| formula | space group | theory | ΔHf [eV/atom] | experiment |
|---|---|---|---|---|
| lanthanum tetraboride | #127 | r²SCAN+rVV10 | -0.64 | - |
| UN | Fm-3m | r²SCAN0 | -2.02 | formation enthalpy -294.6 kJ/mol (298 K) |
| BiCu3O2(SeO3)2Cl | Pmmn | PBE+D3 | -0.79 | - |
| pyrochlore Sn2Ta2O7 | - | HSE | -2.21 | - |
| cubic Laves phase HoIr2 | - | HSE06, corrected for spin-orbit coupling | -0.91 | - |
| tetraberyllium boride | #129 | B3LYP | -0.06 | formation enthalpy -18.8 kcal/mol (298 K) |
| FeSb2O4 | P42/mbc | revPBE | -1.06 | - |
| CsCl-type LuPd | Pm-3m | optB86b-vdW | -0.93 | - |